Calculated properties

crystal & case & theory & remark & standard deviation of the initial-state O 1s core-level shift across atoms [eV] & lowest initial-state O 1s core-level shift (CLS) with respect to the mean binding energy [eV] & maximum ΔE$_{B}$(O 1s) (initial-state, relative to the atoms' mean) [eV] \\
\hline
amorphous In-Ga-Zn oxide (In:Ga:Zn = 1:3:6) & 84 O atoms, defect-free, quenched sample 8 & r²SCAN & not checked against measurements; a learned potential made the glass & 0.39 & -0.87 & 1.15 \\
non-crystalline Ga-Zn oxide of metal composition Ga:Zn = 2:1 & 96 O atoms, defect-free, melt-quenched sample 4 & r²SCAN & not checked against measurements; a learned potential made the glass & 0.39 & -0.97 & 1.01 \\